With DFT (r2SCAN), we obtain for InNbO4 (C2/m, no. 12) a static k value of 12.0.
With hybrid DFT (HSE06), we obtain for MgAg2SnSe4 (P-42m, no. 111) a computed smallest valence-to-conduction band gap at the same k-point of 0.944 eV.
Calculations on BaMgAg2Al2 (P-3m1, no. 164) with PET-MAD-S 1.6 (machine-learned potential) (remark: without LO-TO splitting) yield a highest Γ-point phonon frequency of 272 cm-1.
Calculations on InAl4N5 (I-4) with PET-OMAD-S (machine-learned potential) (remark: without LO-TO splitting) yield a highest Γ-point phonon frequency of 695 cm-1.
Calculations on Cd4HgTe5 (R3m, no. 160) with MACE-MPA-0 (machine-learned potential) yield a volume of 36.9 Å^3/atom.
With EAM (force field), we obtain for CuAg (Pmmn, no. 59) a lowest optical phonon frequency at Γ (imaginary shown as negative) of 76.98 cm-1.
With MACE-MPA-0 (machine-learned potential), we obtain for LaTaAs2 (R-3m, no. 166) a volume of 22.6 Å^3/atom.
Calculations on RbCrS2 (R3m, no. 160) (+2% biaxial strain in (10-10), no Poisson relaxation) with MS-PBEl yield a net magnetization of 0.75 μB/atom.
With DFT (PBEsol), we obtain for Au4Al3 (I4/mmm, no. 139) a volume of 16.2 Å^3/atom.
Calculations on TlAsTe2 (R3m) with vdW-DF3-opt1 yield a volume of 30.3 Å^3/atom.
With DFT (LDA), we obtain for MgLaNi2Ge2 (P-3m1, no. 164) (with the lattice vectors of MgLaNi2Si2) a computed energy band gap of 0.00 eV.
With MACE-MPA-0 (machine-learned potential), we obtain for TiZrNb2Si2 (I4mm) a lowest optical phonon frequency at Γ (imaginary shown as negative) of 121.9 cm-1.
With r2SCAN+SOC, we obtain for Ti6Mo3WAl2 (I4mm) a volume of 16.0 Å^3/atom.
With DFT (LDA), we obtain for TeAsF (P3m1, no. 156) (remark: doubtful) an electron effective mass of 0.10 m₀.
With hybrid DFT (HSE06), we obtain for In4NSbPAs (Cm, no. 8) (-0.75% strain applied along the [010] axis) an E_strain of 0.383 meV/atom and a uniaxial stress (tension positive) of -0.608 GPa.
With HSEsol, we obtain for BaMgAl (I4/mmm) an elastic stiffness constant C33 of 40.10 GPa, an elastic stiffness constant C44 of 11.35 GPa, a Poisson's ratio (Voigt–Reuss–Hill average) of 0.259, a v_L (polycrystal) of 3.801 km/s, a polycrystalline shear wave velocity of 2.169 km/s and a Debye temperature from elastic constants of 228.1 K.